First-principles data

monoclinic KSe3 (C2, monoclinic), holes
functional: r²SCAN+SOC
remark: The undoped crystal's own electrons and holes change the coefficient by 10 μV/K or more up to 10¹⁸ per cm³ at 600 K and up to 10¹⁹ at 900 K, and the second set's often at heavier doping and lower temperature too. Those values, of which some even have their sign reversed, hang on the gap, and on giving electrons and holes the same relaxation time. r2SCAN usually makes a gap too narrow. HSE06 gives these bands a gap of 1.12 eV
thermoelectric power (TEP) at 600 K with doping of 1e+18 per cubic centimetre: 528 μV/K
thermoelectric power (TEP) at 600 K with doping of 1e+19 per cubic centimetre: 382 μV/K
thermoelectric power (TEP) at 600 K with doping of 1e+20 per cubic centimetre: 197 μV/K
thermoelectric power (TEP) at 600 K with doping of 1e+21 per cubic centimetre: 72 μV/K

YAlGeO5 (Pbam), holes
functional: r²SCAN+SOC
remark: The holes are so heavy that they may hop rather than move in bands, which the calculation assumes
thermoelectric power (TEP) at 600 K with doping of 1e+18 per cubic centimetre: 825 μV/K
thermoelectric power (TEP) at 600 K with doping of 1e+19 per cubic centimetre: 627 μV/K
thermoelectric power (TEP) at 600 K with doping of 1e+20 per cubic centimetre: 428 μV/K
thermoelectric power (TEP) at 600 K with doping of 1e+21 per cubic centimetre: 228 μV/K

hexagonal BaHfSi3O9 (P-6c2, hexagonal), electrons as charge carriers
functional: r²SCAN+SOC
thermoelectric power (TEP) at 600 K with doping of 1e+18 per cubic centimetre: -556 μV/K
thermoelectric power (TEP) at 600 K with doping of 1e+19 per cubic centimetre: -361 μV/K
thermoelectric power (TEP) at 600 K with doping of 1e+20 per cubic centimetre: -190 μV/K
thermoelectric power (TEP) at 600 K with doping of 1e+21 per cubic centimetre: -101 μV/K

triclinic Cu2ZnSnSeS3 (P1, triclinic), holes
functional: r²SCAN+SOC
remark: The undoped crystal's own electrons and holes change the coefficient by 10 μV/K or more up to 10¹⁹ per cm³ at 600 K and up to 10¹⁹ at 900 K, and the second set's often at heavier doping and lower temperature too. Those values, of which some even have their sign reversed, hang on the gap, and on giving electrons and holes the same relaxation time. r2SCAN usually makes a gap too narrow. HSE06 gives these bands a gap of 1.16 eV
thermoelectric power (TEP) at 600 K with doping of 1e+18 per cubic centimetre: 82 μV/K
thermoelectric power (TEP) at 600 K with doping of 1e+19 per cubic centimetre: 458 μV/K
thermoelectric power (TEP) at 600 K with doping of 1e+20 per cubic centimetre: 288 μV/K
thermoelectric power (TEP) at 600 K with doping of 1e+21 per cubic centimetre: 130 μV/K

monoclinic Ge2SiS4 (P21/c, monoclinic), holes
functional: r²SCAN+SOC
thermoelectric power (TEP) at 600 K with doping of 1e+18 per cubic centimetre: 704 μV/K
thermoelectric power (TEP) at 600 K with doping of 1e+19 per cubic centimetre: 505 μV/K
thermoelectric power (TEP) at 600 K with doping of 1e+20 per cubic centimetre: 307 μV/K
thermoelectric power (TEP) at 600 K with doping of 1e+21 per cubic centimetre: 116 μV/K

monoclinic PbTi3O7 (P21/m, monoclinic), holes
functional: HSE06+SOC
thermoelectric power (TEP) at 600 K with doping of 1e+18 per cubic centimetre: 703 μV/K
thermoelectric power (TEP) at 600 K with doping of 1e+19 per cubic centimetre: 505 μV/K
thermoelectric power (TEP) at 600 K with doping of 1e+20 per cubic centimetre: 307 μV/K
thermoelectric power (TEP) at 600 K with doping of 1e+21 per cubic centimetre: 113 μV/K

tetragonal AgCd2GaS4 (I-42m, tetragonal), holes
functional: HSE06+SOC
thermoelectric power (TEP) at 600 K with doping of 1e+18 per cubic centimetre: 720 μV/K
thermoelectric power (TEP) at 600 K with doping of 1e+19 per cubic centimetre: 522 μV/K
thermoelectric power (TEP) at 600 K with doping of 1e+20 per cubic centimetre: 329 μV/K
thermoelectric power (TEP) at 600 K with doping of 1e+21 per cubic centimetre: 161 μV/K

tetragonal Zn2GeSiAs4 (I-42m, tetragonal), holes
functional: HSE06+SOC
thermoelectric power (TEP) at 600 K with doping of 1e+18 per cubic centimetre: 239 μV/K
thermoelectric power (TEP) at 600 K with doping of 1e+19 per cubic centimetre: 335 μV/K
thermoelectric power (TEP) at 600 K with doping of 1e+20 per cubic centimetre: 179 μV/K
thermoelectric power (TEP) at 600 K with doping of 1e+21 per cubic centimetre: 73 μV/K

monoclinic CaInNbO5 (C2/c, monoclinic), electrons as charge carriers
functional: r²SCAN+SOC
thermoelectric power (TEP) at 600 K with doping of 1e+18 per cubic centimetre: -538 μV/K
thermoelectric power (TEP) at 600 K with doping of 1e+19 per cubic centimetre: -343 μV/K
thermoelectric power (TEP) at 600 K with doping of 1e+20 per cubic centimetre: -169 μV/K
thermoelectric power (TEP) at 600 K with doping of 1e+21 per cubic centimetre: -95 μV/K

tetragonal ordered Mg0.5Zn0.5S (P-4m2, tetragonal), electrons as charge carriers
functional: r²SCAN+SOC
thermoelectric power (TEP) at 600 K with doping of 1e+18 per cubic centimetre: -401 μV/K
thermoelectric power (TEP) at 600 K with doping of 1e+19 per cubic centimetre: -211 μV/K
thermoelectric power (TEP) at 600 K with doping of 1e+20 per cubic centimetre: -70 μV/K

rhombohedral scandium orthoaluminate (R-3, rhombohedral), electrons as charge carriers
functional: r²SCAN+SOC
thermoelectric power (TEP) at 600 K with doping of 1e+18 per cubic centimetre: -846 μV/K
thermoelectric power (TEP) at 600 K with doping of 1e+19 per cubic centimetre: -648 μV/K
thermoelectric power (TEP) at 600 K with doping of 1e+20 per cubic centimetre: -449 μV/K
thermoelectric power (TEP) at 600 K with doping of 1e+21 per cubic centimetre: -252 μV/K

GaRhS3 (Pnma), holes
functional: r²SCAN+SOC
thermoelectric power (TEP) at 600 K with doping of 1e+18 per cubic centimetre: 731 μV/K
thermoelectric power (TEP) at 600 K with doping of 1e+19 per cubic centimetre: 533 μV/K
thermoelectric power (TEP) at 600 K with doping of 1e+20 per cubic centimetre: 338 μV/K
thermoelectric power (TEP) at 600 K with doping of 1e+21 per cubic centimetre: 160 μV/K